{"formula": "Be2AcYbSi2", "sg": "P6_3/mmc, #194", "xc": "r2SCAN meta-GGA", "formation energy per atom [eV/atom]": -0.49}